Formula & Symmetry & Case & Functional & Remark & Substitution energy [eV] \\
\hline
Hf2TiCN2 & P-3m1 & Sn substituting for Hf, 1 in 8 & rSCAN & doubtful: it includes the strain energy of another functional's geometry & 6.49 \\